Simulation summary

Calculations on SmInS3 (Pnma) with HSE06+D3 (remark: 4f levels left out) yield a calculated direct gap E<sub>g</sub>^dir of 2.27 eV.

Calculations on tetragonal Hf<sub>2</sub>ZrO<sub>6</sub> (I4<sub>1</sub>/amd) with r2SCAN0 yield a calculated direct gap E<sub>g</sub>^dir of 7.02 eV, a calculated density of 7.19 g/cm³ and an E<sub>hull</sub> (compound itself excluded from the hull) of 41 meV/atom.